| compound | symmetry | case | functional | remark | result |
|---|---|---|---|---|---|
| the reaction CH3CCH3* → CH3CCH2* + H* on Al/Cu-terminated θ-CuAl2(101) | - | - | harmonic transition-state theory on RPBE//rev-vdW-DF2 | - | lg(k_fwd/s⁻¹) at 200 °C 2.9; lg(k_fwd/s⁻¹) at 300 °C 4.7; lg(k_fwd/s⁻¹) at 400 °C 5.9; base-10 logarithm of the per-site reverse rate constant in s⁻¹ at 300 °C and unit coverages 3.4 |
| gas-phase reaction Hf(MeCp)2(CH3)2 + Si(OH)(CH3)(OSiH3)2 → Hf(OSi(CH3)(OSiH3)2)(MeCp)(CH3)2 + MeCpH | - | second reactant: a molecular model of a silanol beside a methyl; surface modeled: a low-k organosilicate; MeCpH: 1-methylcyclopentadiene | PBE0-D3(BJ)//ωB97X-D3(BJ) | not checked against measurements | enthalpy change of the reaction at 298 K -18.6 kJ mol⁻¹ |
| loss of H⁺ from the neutral complex [Au(HSO4)(H2O)] to give [Au(SO4)(H2O)]⁻ in water | - | ligand, in any protonation state: sulfate | ωB97M-V/C-PCM//B3LYP-D4 with no outer waters and a literature proton hydration energy | the same calculation in ωB97M-V/SMD missed its lab check | −log K_a at 25 °C -1.8 |
| atomic N adsorbed on Si(100)-(2×1), with one Br on each dimer atom | - | coverage of 0.85 nm⁻² | HSE06-D3//r2SCAN+rVV10 | not checked against measurements; distant slab atoms move, so it may depend on the cell's size; a bond of the surface opens | E_ads (negative for stable adsorption) -4.45 eV; adsorption energy referenced to half a gas-phase N2 molecule 0.45 eV |
| 4H-carborundum | No. 186 | Si–O complex (Si_C–O_i), 4H polytype, charge +1, spin 1/2, on the quasi-cubic site of C, about C1 symmetry, nucleus: Si with 1 O at 1.65 Å and 3 C at 1.85 to 1.86 Å, 2.79 Å from the atom with the most spin | DD-PBE0 on HSE06 geometries | this charge is never the stable one | atomic spin population (Voronoi partitioning) 0.022 electrons |
| molybdenum mononitride | No. 62 | Ir at the Mo position (IrMo), element-rich limits at μ_i = μ_i(pure element) or where a vacancy formation energy reaches zero, other compounds neglected | r2SCAN meta-GGA | not checked against measurements; the perfect host can distort, which makes this less sure | solution energy of Ir under Mo-rich conditions, relative to bulk Ir 3.36 eV; solution energy of Ir under N-rich conditions, relative to bulk Ir 2.34 eV |
| single W adatom on Au(111) with both in-plane lattice constants reduced by 1.5% | - | - | DFT (PBEsol) | the same calculation in r2SCAN+rVV10 missed its lab check on metal adatoms; the adatom is metastable, as it's lower once it enters or rearranges the surface | E_b of the adatom relative to the free atom (negative = bound) -3.481 eV |
| ordered Hf0.5Zr0.5O2 | No. 7 | La–vacancy complex (LaHf–VO), ordered alloy, lowest-energy configuration for each charge state | HSE06 hybrid DFT | the supercell may bias an open shell's anisotropy; not checked against measurements | slope of the defect formation energy versus biaxial strain in the (001) plane (tensile positive) for charge state 0 -152 meV/%; formation energy change per unit tensile strain under [100] uniaxial stress, defect charge 0 -53 meV/% |